We ran Boltzmann equation in r2SCAN, with Ga's mass set to 114.8 on cubic intermetallic PdGa<sub>2</sub> [Fm-3m] (temperature: 300, mass of: Ga, mass: 114.8) (remark: without scattering by electrons; metallic, and in good metals electrons carry most of the heat; the lattice part leaves out scattering by electrons, so may be too high) and found that its κ<sub>L</sub> along b at 300 K (r2SCAN, phonon BTE, modified mass for one element) is 1.53 W/m-K and its lattice thermal conductivity along the c axis at 300 K (BTE, r2SCAN, one element's mass modified) is 1.53 W/m-K.